Simulation summary

Crystal	Case	Method	Remark	Result
single C atom adsorbed on the fcc Al(100) surface in each periodic cell	periodic surface cell of 128 Å²	r²SCAN + Boltzmann transport	this method missed its lab check	fraction of drift momentum lost in surface scattering, 1 - p (0 if specular) 0.378; surface-scattering contribution to the resistivity–thickness product per surface, thick-film limit 4.27 μΩ cm nm; defect cross-section for diffuse scattering 38.8 Å²; defect contribution to resistivity times film thickness, relative to the clean surface and normalized to 1 defect/nm² 4.39 μΩ cm nm
fcc Cu(110) roughened by a two-layer-high mound of about one monolayer of its own atoms	periodic surface cell of 108 Å²	PBEsol + Boltzmann transport	the same calculation in r2SCAN missed its lab check	fraction of drift momentum lost in surface scattering, 1 - p (0 if specular) 0.508; direction-averaged (ρ − ρ_bulk)·d per surface of a thick film 6.65 μΩ cm nm; (ρ_film − ρ0)·t/2 for a thick film with two identical surfaces, j ∥ [11̄0] 4.66 μΩ cm nm; (ρ_film − ρ0)·t/2 for a thick film with two identical surfaces, j ∥ [001] 8.64 μΩ cm nm
CsCl-type IrAl(110) roughened by a half-monolayer strip of its own atoms between two straight steps	terrace width of about 12.7 Å, 76 Å² surface unit cell	PBEsol + Boltzmann transport	the same calculation in r2SCAN missed its lab check on pure metals	fraction of drift momentum lost in surface scattering, 1 - p (0 if specular) 0.419; direction-averaged (ρ − ρ_bulk)·d per surface of a thick film 17.09 μΩ cm nm; per-surface coefficient of the 1/thickness term in thick-film resistivity along [001], parallel to the step edges 9.71 μΩ cm nm; size-effect resistivity increase × thickness for one surface (thick film, J ∥ [11̄0], J ⊥ steps) 24.18 μΩ cm nm
bcc W(100) with 3.7 Cl atoms per nm², deposited at random and annealed	mean of 2 samples, 161 Å² surface cell	LAK + Boltzmann transport	the same calculation in r2SCAN missed its lab check; the bare face reconstructs in this cell	fraction of drift momentum lost in surface scattering, 1 - p (0 if specular) 0.671; surface-scattering contribution to the resistivity–thickness product per surface, thick-film limit 15.38 μΩ cm nm
randomly deposited and annealed fluorine on BCC Mo(211) (surface density 8.2 atoms/nm²)	mean value from 2 model surfaces, 146 Å² per periodic surface cell	PBEsol + Boltzmann transport	the same calculation in r2SCAN missed its lab check	fraction of drift momentum lost in surface scattering, 1 - p (0 if specular) 0.605; direction-averaged (ρ − ρ_bulk)·d per surface of a thick film 6.74 μΩ cm nm; (ρ_film − ρ0)·t/2 for a thick film with two identical surfaces, j ∥ [11̄1̄] 6.01 μΩ cm nm; (ρ_film − ρ0)·t/2 for a thick film with two identical surfaces, j ∥ [011̄] 7.46 μΩ cm nm
Al-terminated CsCl-type RhAl(100) with a flat, clean surface	primitive surface cell	PBEsol + Boltzmann transport	the same calculation in r2SCAN missed its lab check on pure metals	fraction of drift momentum lost in surface scattering, 1 - p (0 if specular) 0.031; surface-scattering contribution to the resistivity–thickness product per surface, thick-film limit 1.27 μΩ cm nm; diffuse fraction (1 − p) for the unrelaxed atomic positions, 0 for mirror-like reflection 0.033; thickness-normalised excess resistivity Δρ·d for one surface of a thick film, 100% diffuse scattering 41.00 μΩ cm nm
Al-terminated CsCl-type NiAl(100) with 7.6 C atoms per nm², deposited at random and annealed	mean value from 2 model surfaces, 131 Å² per periodic surface cell	LAK + Boltzmann transport	the same calculation in r2SCAN missed its lab check on pure metals	fraction of drift momentum lost in surface scattering, 1 - p (0 if specular) 0.844; surface-scattering contribution to the resistivity–thickness product per surface, thick-film limit 9.52 μΩ cm nm
Si-terminated fluorite CoSi2(100) with 8.0 O atoms per nm², deposited at random and annealed	mean of 2 samples, 113 Å² surface cell	PBEsol + Boltzmann transport	the same calculation in r2SCAN missed its lab check on pure metals; the bare face reconstructs in this cell	fraction of drift momentum lost in surface scattering, 1 - p (0 if specular) 0.796; surface-scattering contribution to the resistivity–thickness product per surface, thick-film limit 13.17 μΩ cm nm